Calculated properties

DD-PBE0 on HSE06 geometries predicts that the Ti_Al–Hᵢ complex in wurtzite AlN (charge -1, spin 1/2, about Cs symmetry, nucleus: Al with 4 N at 1.85 to 1.91 Å, 3.25 Å from the atom with the most spin, mean of 2 alike) has a quadrupole coupling eQVzz/h of ²⁷Al of -3.40 MHz and a net spin on the atom (in its Voronoi cell) of 0.003 electrons.